r2SCAN meta-GGA run on amorphous oxide with a metal composition of In:Ga:Zn = 3:2:1, O atom (bonded to 3 In and 1 Zn; to 3 In and 2 Zn without the defect; 2.22 Å from the defect) at an O vacancy holding one H (charge -1; as H on metal; the missing O was bonded to 2 In, 1 Ga and 1 Zn; nearest metals Ga at 1.9 Å, Zn at 2.1 Å, In at 2.2 Å, In at 2.4 Å and In at 3.6 Å) (remark: not checked against measurements; a learned potential made the glass; it may ionize in a larger cell; metals trap two of the electrons, and in HSE06 such forms are almost never as stable as charge +1; without the cell's charged background, about 0.2 eV higher per unit of positive charge; with the core hole its sign may differ) finished: initial-state O 1s core-level shift (CLS) from the mean O binding energy in the defect-free film = 0.10 eV, initial-state chemical shift of the O 1s XPS binding energy from the same atom's defect-free value = 0.53 eV
r2SCAN meta-GGA run on a-InGaO (In:Ga = 2:1), O atom (bonded to 2 In and 2 Ga; 2.29 Å from the defect) at an O vacancy (charge +2; the missing O was bonded to 1 In and 2 Ga; nearest metals Ga at 2.1 Å, In at 2.2 Å, Ga at 2.6 Å, Ga at 2.8 Å and In at 3.6 Å) (remark: not checked against measurements; a learned potential made the glass; includes a lasting rearrangement of the glass; without the cell's charged background, about 0.2 eV higher per unit of positive charge; with the core hole its sign may differ) finished: initial-state O 1s core-level shift (CLS) from the mean O binding energy in the defect-free film = 0.50 eV, initial-state chemical shift of the O 1s XPS binding energy from the same atom's defect-free value = 0.57 eV
r2SCAN meta-GGA run on amorphous oxide with a metal composition of In:Ga:Zn = 10:1:1, O atom (bonded to 4 In; to 3 In without the defect; 3.80 Å from the defect) at an O vacancy with one H 2.1 Å away (charge -1; as H on metal; the missing O was bonded to 3 In and 1 Zn; the metals nearest to the vacant site are In at 1.6 Å, In at 1.8 Å, Zn at 2.4 Å, In at 2.8 Å and In at 3.5 Å) (remark: not checked against measurements; a learned potential made the glass; it may ionize in a larger cell; metals trap two of the electrons, and in HSE06 such forms are almost never as stable as charge +1; without the cell's charged background, about 0.2 eV higher per unit of positive charge; with the core hole its sign may differ) finished: initial-state O 1s core-level shift (CLS) from the mean O binding energy in the defect-free film = 0.26 eV, initial-state chemical shift of the O 1s XPS binding energy from the same atom's defect-free value = 0.26 eV
r2SCAN meta-GGA run on a-InZnO (In:Zn = 2:1), O atom (bonded to 4 In and 1 Zn; to 3 In and 1 Zn without the defect; 3.93 Å from the defect) at interstitial H (charge -1; as a hydroxyl; nearest metals In at 2.6 Å, In at 2.8 Å, In at 2.8 Å, In at 2.8 Å and In at 3.2 Å) (remark: not checked against measurements; a learned potential made the glass; it may ionize in a larger cell; metals trap two of the electrons, and in HSE06 such forms are almost never as stable as charge +1; includes a lasting rearrangement of the glass; without the cell's charged background, about 0.2 eV higher per unit of positive charge; with the core hole its sign may differ) finished: initial-state O 1s core-level shift (CLS) from the mean O binding energy in the defect-free film = 0.28 eV, initial-state chemical shift of the O 1s XPS binding energy from the same atom's defect-free value = 0.28 eV
r2SCAN meta-GGA run on low-density amorphous InGaZnO4 (5.24 g/cm³), O atom (bonded to 2 Ga and 1 Zn; 3.33 Å from the defect) at an O vacancy with one H 2.3 Å away (charge +1; as H on metal; the missing O was bonded to 1 In, 1 Ga and 1 Zn; the metals nearest to the vacant site are In at 2.1 Å, Zn at 2.4 Å, Ga at 3.3 Å, In at 3.5 Å and Zn at 3.7 Å) (remark: not checked against measurements; a learned potential made the glass; includes a lasting rearrangement of the glass; without the cell's charged background, about 0.2 eV higher per unit of positive charge; with the core hole its sign may differ) finished: initial-state O 1s core-level shift (CLS) from the mean O binding energy in the defect-free film = 0.47 eV, initial-state chemical shift of the O 1s XPS binding energy from the same atom's defect-free value = 0.06 eV
r2SCAN meta-GGA run on amorphous In-Zn oxide (In:Zn = 5:1), O atom (bonded to 3 In and 1 Zn; 2.60 Å from the defect) at interstitial H (charge -1; as H on metal; nearest metals In at 1.7 Å, In at 1.8 Å, In at 2.7 Å, Zn at 3.4 Å and Zn at 3.6 Å) (remark: not checked against measurements; a learned potential made the glass; usually not the lowest form at this charge; without the cell's charged background, about 0.2 eV higher per unit of positive charge; with the core hole its sign may differ) finished: initial-state O 1s core-level shift (CLS) from the mean O binding energy in the defect-free film = 0.39 eV, initial-state chemical shift of the O 1s XPS binding energy from the same atom's defect-free value = -0.15 eV
r2SCAN meta-GGA run on amorphous oxide with a metal composition of In:Ga:Zn = 5:1:3, O atom (bonded to 3 In; 1.46 Å from the defect) at interstitial H (charge +1; as a hydroxyl; nearest metals In at 2.6 Å, In at 2.6 Å, In at 2.7 Å, In at 2.7 Å and In at 2.8 Å) (remark: not checked against measurements; a learned potential made the glass; without the cell's charged background, about 0.2 eV higher per unit of positive charge; with the core hole its sign may differ) finished: initial-state O 1s core-level shift (CLS) from the mean O binding energy in the defect-free film = -0.20 eV, initial-state chemical shift of the O 1s XPS binding energy from the same atom's defect-free value = 0.33 eV
r2SCAN meta-GGA run on a-InZnO (In:Zn = 1:2), O atom (bonded to 2 In and 2 Zn; 2.73 Å from the defect) at an O vacancy holding two H (charge 0; as two H on metals; the missing O was bonded to 2 In and 2 Zn; nearest metals In at 2.1 Å, Zn at 2.2 Å, Zn at 2.4 Å, In at 2.8 Å and Zn at 3.0 Å) (remark: not checked against measurements; a learned potential made the glass; includes a lasting rearrangement of the glass; with the core hole its sign may differ) finished: initial-state O 1s core-level shift (CLS) from the mean O binding energy in the defect-free film = 0.01 eV, initial-state chemical shift of the O 1s XPS binding energy from the same atom's defect-free value = 0.12 eV
r2SCAN meta-GGA run on a-InGaO (In:Ga = 1:5), O atom (bonded to 1 In and 2 Ga; 3.76 Å from the defect) at interstitial H (charge +1; as a hydroxyl; nearest metals Ga at 2.4 Å, Ga at 2.5 Å, In at 2.5 Å, Ga at 2.7 Å and Ga at 3.3 Å) (remark: not checked against measurements; a learned potential made the glass; without the cell's charged background, about 0.2 eV higher per unit of positive charge; with the core hole its sign may differ) finished: initial-state O 1s core-level shift (CLS) from the mean O binding energy in the defect-free film = -0.08 eV, initial-state chemical shift of the O 1s XPS binding energy from the same atom's defect-free value = -0.05 eV
r2SCAN meta-GGA run on a-GaZnO (Ga:Zn = 5:1), O atom (bonded to 3 Ga; 3.66 Å from the defect) at interstitial H (charge +1; as a hydroxyl; nearest metals Ga at 2.5 Å, Ga at 2.6 Å, Ga at 3.1 Å, Ga at 3.4 Å and Ga at 3.5 Å) (remark: not checked against measurements; a learned potential made the glass; without the cell's charged background, about 0.2 eV higher per unit of positive charge; with the core hole its sign may differ) finished: initial-state O 1s core-level shift (CLS) from the mean O binding energy in the defect-free film = -0.23 eV, initial-state chemical shift of the O 1s XPS binding energy from the same atom's defect-free value = 0.33 eV
r2SCAN meta-GGA run on a-InZnO (In:Zn = 1:5), O atom (bonded to 2 In and 2 Zn; 2.75 Å from the defect) at an O vacancy holding one H (charge -1; as H on metal; the missing O was bonded to 1 In and 3 Zn; nearest metals Zn at 1.9 Å, Zn at 2.0 Å, Zn at 2.1 Å, In at 2.6 Å and Zn at 3.1 Å) (remark: not checked against measurements; a learned potential made the glass; metals trap two of the electrons, and in HSE06 such forms are almost never as stable as charge +1; without the cell's charged background, about 0.2 eV higher per unit of positive charge; with the core hole its sign may differ) finished: initial-state O 1s core-level shift (CLS) from the mean O binding energy in the defect-free film = -0.23 eV, initial-state chemical shift of the O 1s XPS binding energy from the same atom's defect-free value = 0.00 eV
r2SCAN meta-GGA run on amorphous Ga2O3, O atom (bonded to 3 Ga; 3.68 Å from the defect) at interstitial H (charge +1; as a hydroxyl; nearest metals Ga at 2.3 Å, Ga at 2.4 Å, Ga at 2.4 Å, Ga at 2.5 Å and Ga at 2.9 Å) (remark: not checked against measurements; a learned potential made the glass; without the cell's charged background, about 0.2 eV higher per unit of positive charge; with the core hole its sign may differ) finished: initial-state O 1s core-level shift (CLS) from the mean O binding energy in the defect-free film = 0.00 eV, initial-state chemical shift of the O 1s XPS binding energy from the same atom's defect-free value = 0.15 eV
r2SCAN meta-GGA run on amorphous oxide with a metal composition of In:Ga:Zn = 5:1:6, O atom (bonded to 1 In and 3 Zn; 3.14 Å from the defect) at an O vacancy (charge 0; the missing O was bonded to 1 In and 3 Zn; nearest metals In at 1.8 Å, Zn at 1.9 Å, Zn at 2.1 Å, Zn at 2.7 Å and Zn at 3.7 Å) (remark: not checked against measurements; a learned potential made the glass; with the core hole its sign may differ) finished: initial-state O 1s core-level shift (CLS) from the mean O binding energy in the defect-free film = 0.10 eV, initial-state chemical shift of the O 1s XPS binding energy from the same atom's defect-free value = 0.17 eV
r2SCAN meta-GGA run on a-GaZnO (Ga:Zn = 2:1), O atom (neighbours Ga at 1.83 Å (which has 4 O), Ga at 1.87 Å (5 O), Zn at 1.98 Å (4 O)), pristine structure from quench run 3 (remark: not checked against measurements; a learned potential made the glass) finished: initial-state O 1s core-level shift (CLS) from the mean O binding energy in the defect-free film = 0.05 eV
r2SCAN meta-GGA run on amorphous oxide with a metal composition of In:Ga:Zn = 1:1:2, O atom (bonded to 1 In and 2 Ga; 3.18 Å from the defect) at an O vacancy (charge 0; the missing O was bonded to 1 Ga and 2 Zn; nearest metals Zn at 1.6 Å, Ga at 1.6 Å, Zn at 2.1 Å, Zn at 3.3 Å and Ga at 3.3 Å) (remark: not checked against measurements; a learned potential made the glass; includes a lasting rearrangement of the glass; with the core hole its sign may differ) finished: initial-state O 1s core-level shift (CLS) from the mean O binding energy in the defect-free film = 0.32 eV, initial-state chemical shift of the O 1s XPS binding energy from the same atom's defect-free value = -0.19 eV
r2SCAN meta-GGA run on amorphous oxide with a metal composition of In:Ga:Zn = 1:2:1, O atom (bonded to 3 Ga; 3.23 Å from the defect) at an O vacancy (charge 0; the missing O was bonded to 2 Ga and 1 Zn; nearest metals Zn at 1.6 Å, Ga at 1.7 Å, Ga at 2.3 Å, Ga at 2.8 Å and Zn at 3.7 Å) (remark: not checked against measurements; a learned potential made the glass; with the core hole its sign may differ) finished: initial-state O 1s core-level shift (CLS) from the mean O binding energy in the defect-free film = -0.12 eV, initial-state chemical shift of the O 1s XPS binding energy from the same atom's defect-free value = 0.02 eV
r2SCAN meta-GGA run on amorphous oxide with a metal composition of In:Ga:Zn = 2:3:1, O atom (bonded to 1 In and 2 Ga; 3.80 Å from the defect) at an O vacancy (charge +2; the missing O was bonded to 1 In, 1 Ga and 1 Zn; nearest metals Zn at 1.7 Å, Ga at 1.9 Å, In at 2.3 Å, Ga at 3.5 Å and Ga at 3.8 Å) (remark: not checked against measurements; a learned potential made the glass; without the cell's charged background, about 0.2 eV higher per unit of positive charge; with the core hole its sign may differ) finished: initial-state O 1s core-level shift (CLS) from the mean O binding energy in the defect-free film = 0.21 eV, initial-state chemical shift of the O 1s XPS binding energy from the same atom's defect-free value = -0.04 eV
r2SCAN meta-GGA run on a-InGaO (In:Ga = 1:1), O atom (bonded to 2 In and 1 Ga; 2.85 Å from the defect) at interstitial H (charge -1; as a hydroxyl; nearest metals Ga at 2.3 Å, Ga at 2.5 Å, In at 2.6 Å, Ga at 2.6 Å and In at 2.9 Å) (remark: not checked against measurements; a learned potential made the glass; metals trap two of the electrons, and in HSE06 such forms are almost never as stable as charge +1; includes a lasting rearrangement of the glass; without the cell's charged background, about 0.2 eV higher per unit of positive charge; with the core hole its sign may differ) finished: initial-state O 1s core-level shift (CLS) from the mean O binding energy in the defect-free film = -0.61 eV, initial-state chemical shift of the O 1s XPS binding energy from the same atom's defect-free value = -0.07 eV
r2SCAN meta-GGA run on a-GaZnO (Ga:Zn = 1:2), O atom (bonded to 1 Ga and 3 Zn; 2.86 Å from the defect) at an O vacancy (charge 0; the missing O was bonded to 1 Ga and 2 Zn; nearest metals Zn at 1.6 Å, Zn at 1.6 Å, Ga at 1.6 Å, Zn at 3.3 Å and Zn at 3.4 Å) (remark: not checked against measurements; a learned potential made the glass; with the core hole its sign may differ) finished: initial-state O 1s core-level shift (CLS) from the mean O binding energy in the defect-free film = -0.18 eV, initial-state chemical shift of the O 1s XPS binding energy from the same atom's defect-free value = -0.17 eV
r2SCAN meta-GGA run on amorphous oxide with a metal composition of In:Ga:Zn = 1:3:6, O atom (bonded to 2 Ga and 1 Zn; 3.40 Å from the defect) at an O vacancy with one H 4.2 Å away (charge -1; as H on metal; the missing O was bonded to 1 Ga and 3 Zn; the metals nearest to the vacant site are Zn at 1.4 Å, Zn at 1.4 Å, Zn at 1.6 Å, Zn at 3.4 Å and Zn at 3.4 Å) (remark: not checked against measurements; a learned potential made the glass; metals trap two of the electrons, and in HSE06 such forms are almost never as stable as charge +1; without the cell's charged background, about 0.2 eV higher per unit of positive charge; with the core hole its sign may differ) finished: initial-state O 1s core-level shift (CLS) from the mean O binding energy in the defect-free film = -0.44 eV, initial-state chemical shift of the O 1s XPS binding energy from the same atom's defect-free value = -0.09 eV
r2SCAN meta-GGA run on amorphous oxide with a metal composition of In:Ga:Zn = 1:1:4, O atom (bonded to 1 In, 1 Ga and 1 Zn; 3.26 Å from the defect) at an O vacancy (charge 0; the missing O was bonded to 2 In and 2 Zn; nearest metals In at 1.5 Å, Zn at 1.8 Å, Zn at 2.2 Å, Ga at 3.0 Å and In at 3.1 Å) (remark: not checked against measurements; a learned potential made the glass; with the core hole its sign may differ) finished: initial-state O 1s core-level shift (CLS) from the mean O binding energy in the defect-free film = 0.20 eV, initial-state chemical shift of the O 1s XPS binding energy from the same atom's defect-free value = 0.56 eV
r2SCAN meta-GGA run on amorphous oxide with a metal composition of In:Ga:Zn = 3:1:1, O atom (bonded to 2 In and 1 Ga; 3.11 Å from the defect) at an O vacancy holding two H (charge 0; as two H on metals; the missing O was bonded to 4 In; nearest metals In at 2.1 Å, In at 2.2 Å, In at 2.4 Å, In at 2.6 Å and In at 3.8 Å) (remark: not checked against measurements; a learned potential made the glass; the structure isn't a minimum in HSE06; with the core hole its sign may differ) finished: initial-state O 1s core-level shift (CLS) from the mean O binding energy in the defect-free film = 0.03 eV, initial-state chemical shift of the O 1s XPS binding energy from the same atom's defect-free value = 0.00 eV
r2SCAN meta-GGA run on a-InGaO (In:Ga = 3:1), O atom (bonded to 4 In; 3.31 Å from the defect) at an O vacancy (charge +2; the missing O was bonded to 2 In and 1 Ga; nearest metals Ga at 2.3 Å, In at 2.5 Å, In at 2.5 Å, Ga at 2.6 Å and In at 2.9 Å) (remark: not checked against measurements; a learned potential made the glass; without the cell's charged background, about 0.2 eV higher per unit of positive charge; with the core hole its sign may differ) finished: initial-state O 1s core-level shift (CLS) from the mean O binding energy in the defect-free film = 1.14 eV, initial-state chemical shift of the O 1s XPS binding energy from the same atom's defect-free value = 0.47 eV
r2SCAN meta-GGA run on a-InZnO (In:Zn = 1:3), O atom (bonded to 4 Zn; 2.84 Å from the defect) at an O vacancy holding one H (charge -1; as H on metal; the missing O was bonded to 2 In and 2 Zn; nearest metals Zn at 1.9 Å, In at 1.9 Å, Zn at 2.1 Å, In at 2.4 Å and Zn at 2.7 Å) (remark: not checked against measurements; a learned potential made the glass; it may ionize in a larger cell; metals trap two of the electrons, and in HSE06 such forms are almost never as stable as charge +1; without the cell's charged background, about 0.2 eV higher per unit of positive charge; with the core hole its sign may differ) finished: initial-state O 1s core-level shift (CLS) from the mean O binding energy in the defect-free film = -0.32 eV, initial-state chemical shift of the O 1s XPS binding energy from the same atom's defect-free value = -0.02 eV